Computed values

At the PBEsol level, Ba2TcSe4 (space group #139) shows a mean density of states in a window of roughly ±0.2 eV centred on EF of 0.641 states/eV per atom. According to N12, V3Ru4Zn (space group R-3m) has an atomic volume of 13.1 Å³ per atom. At the PET-OMAD-S (machine-learned potential) level, Nb3Ir2 (space group #123) shows a heat of formation of -0.37 eV atom⁻¹. At the PBEsol level, BeZn3SeTe3 (space group #38) shows a transverse acoustic velocity vT in polycrystalline form of 2.265 km/s and a Debye temperature from elastic wave velocities of 257.0 K. At the PBEsol level, NiCo2Pd (space group P3m1) shows a heat of formation of 0.07 eV atom⁻¹. At the r2SCAN+D3(BJ) level, 1T-NbSe2 (space group #164) shows a heat of formation of -0.95 eV atom⁻¹. At the TM level, Ag10AlCd (space group #12) (under biaxial strain of -2.25% in the (010) plane) shows a mean density of states in a window of roughly ±0.4 eV centred on EF of 0.281 states/eV per atom. According to rev-vdW-DF2, AsSeBr (space group #186) has a computed lowest direct bandgap of 1.163 eV. According to RS-DDH, ZrVSi2O7 (space group C2) (spins ferromagnetic) has a maximum local spin moment of 2.659 Bohr magnetons. At the HSE06 level, In2GaPAs2 (space group #6) (remark: doubtful: it includes the strain energy of another functional's geometry) shows a heat of formation of -0.36 eV atom⁻¹. According to r2SCAN+D3(BJ), Os3O6Br5Cl (space group #42) (uniaxial [100] strain of +2%, laterally clamped) has an average nearest-neighbour interatomic distance of 2.110 angstrom, a minimum first-shell coordination distance d_min of O of 1.872 angstrom and a longest O–neighbour distance in the first coordination sphere of 1.874 angstrom. At the PBEsol level, Ru2NiAl3 (space group #123) shows a heat of formation of -0.68 eV atom⁻¹.